{"formula": "palladium platinum fluoride (PdPtF6)", "sg": "R-3, #148", "xc": "r2SCAN", "TD-DFT optical penetration depth δp at λ = 30.4 nm [nm]": 11.2, "TD-DFT optical penetration depth δp at λ = 58.4 nm [nm]": 10.4, "TDDFT reflectance at 30.4 nm [%]": 1.51, "TDDFT reflectance at 58.4 nm [%]": 4.5}
{"formula": "rhenium iridium boride (Re2IrB6)", "sg": "Cmcm, #63", "xc": "r2SCAN", "TD-DFT optical penetration depth δp at λ = 30.4 nm [nm]": 29.6, "TD-DFT optical penetration depth δp at λ = 58.4 nm [nm]": 5.3, "TDDFT reflectance at 30.4 nm [%]": 1.26, "TDDFT reflectance at 58.4 nm [%]": 46.7}
{"formula": "Tc4Os4CN", "sg": "R-3m, #166", "xc": "r2SCAN", "TD-DFT optical penetration depth δp at λ = 30.4 nm [nm]": 20.9, "TD-DFT optical penetration depth δp at λ = 58.4 nm [nm]": 3.9, "TDDFT reflectance at 30.4 nm [%]": 0.73, "TDDFT reflectance at 58.4 nm [%]": 37.3}
{"formula": "MoTc2C2", "sg": "P63/mmc", "xc": "r2SCAN", "TD-DFT optical penetration depth δp at λ = 30.4 nm [nm]": 15.4, "TD-DFT optical penetration depth δp at λ = 58.4 nm [nm]": 4.9, "TDDFT reflectance at 30.4 nm [%]": 0.63, "TDDFT reflectance at 58.4 nm [%]": 32.3}
{"formula": "AlGe", "sg": "P-1", "xc": "r2SCAN", "TD-DFT optical penetration depth δp at λ = 30.4 nm [nm]": 106.3, "TD-DFT optical penetration depth δp at λ = 58.4 nm [nm]": 119.1, "TDDFT reflectance at 30.4 nm [%]": 0.09, "TDDFT reflectance at 58.4 nm [%]": 2.4}
{"formula": "ReRuOs", "sg": "P21/m", "xc": "r2SCAN", "TD-DFT optical penetration depth δp at λ = 30.4 nm [nm]": 24.2, "TD-DFT optical penetration depth δp at λ = 58.4 nm [nm]": 3.7, "TDDFT reflectance at 30.4 nm [%]": 0.86, "TDDFT reflectance at 58.4 nm [%]": 42.4}
{"formula": "molybdenum osmium boride (MoOsB4)", "sg": "P-6m2, #187", "xc": "r2SCAN", "TD-DFT optical penetration depth δp at λ = 30.4 nm [nm]": 17.5, "TD-DFT optical penetration depth δp at λ = 58.4 nm [nm]": 5.7, "TDDFT reflectance at 30.4 nm [%]": 0.98, "TDDFT reflectance at 58.4 nm [%]": 45.1}
{"formula": "tungsten iridium boride (W5Ir2B14)", "sg": "P2_1/m, #11", "xc": "r2SCAN", "TD-DFT optical penetration depth δp at λ = 30.4 nm [nm]": 21.0, "TD-DFT optical penetration depth δp at λ = 58.4 nm [nm]": 5.7, "TDDFT reflectance at 30.4 nm [%]": 0.80, "TDDFT reflectance at 58.4 nm [%]": 46.2}
{"formula": "diamond cubic Si", "sg": "Fd-3m, #227", "xc": "r2SCAN", "TD-DFT optical penetration depth δp at λ = 30.4 nm [nm]": 217.6, "TD-DFT optical penetration depth δp at λ = 58.4 nm [nm]": 92.0, "TDDFT reflectance at 30.4 nm [%]": 0.17, "TDDFT reflectance at 58.4 nm [%]": 5.6}
{"formula": "lithium ruthenium nitride (LiRu7N)", "sg": "Cmc2_1, #36", "xc": "r2SCAN", "TD-DFT optical penetration depth δp at λ = 30.4 nm [nm]": 19.3, "TD-DFT optical penetration depth δp at λ = 58.4 nm [nm]": 4.3, "TDDFT reflectance at 30.4 nm [%]": 0.99, "TDDFT reflectance at 58.4 nm [%]": 26.0}
{"formula": "W-Ru-Pt compound W6RuPt", "sg": "Pm-3, #200", "xc": "r2SCAN", "TD-DFT optical penetration depth δp at λ = 30.4 nm [nm]": 15.2, "TD-DFT optical penetration depth δp at λ = 58.4 nm [nm]": 4.5, "TDDFT reflectance at 30.4 nm [%]": 0.66, "TDDFT reflectance at 58.4 nm [%]": 34.8}
{"formula": "WMoC2", "sg": "P-6m2", "xc": "r2SCAN", "TD-DFT optical penetration depth δp at λ = 30.4 nm [nm]": 13.3, "TD-DFT optical penetration depth δp at λ = 58.4 nm [nm]": 5.0, "TDDFT reflectance at 30.4 nm [%]": 0.86, "TDDFT reflectance at 58.4 nm [%]": 35.0}
{"formula": "AlSi", "sg": "P-1", "xc": "r2SCAN", "TD-DFT optical penetration depth δp at λ = 30.4 nm [nm]": 393.9, "TD-DFT optical penetration depth δp at λ = 58.4 nm [nm]": 135.0, "TDDFT reflectance at 30.4 nm [%]": 0.13, "TDDFT reflectance at 58.4 nm [%]": 3.3}
{"formula": "Ag2BeGeS4", "sg": "I-4, #82", "xc": "r2SCAN", "TD-DFT optical penetration depth δp at λ = 30.4 nm [nm]": 34.1, "TD-DFT optical penetration depth δp at λ = 58.4 nm [nm]": 15.7, "TDDFT reflectance at 30.4 nm [%]": 0.32, "TDDFT reflectance at 58.4 nm [%]": 7.6, "α⁻¹(30.4 nm)/α⁻¹(58.4 nm)": 2.2}
{"formula": "tungsten osmium boride (WOsB4)", "sg": "P-6m2, #187", "xc": "r2SCAN", "TD-DFT optical penetration depth δp at λ = 30.4 nm [nm]": 26.7, "TD-DFT optical penetration depth δp at λ = 58.4 nm [nm]": 5.5, "TDDFT reflectance at 30.4 nm [%]": 0.90, "TDDFT reflectance at 58.4 nm [%]": 48.8}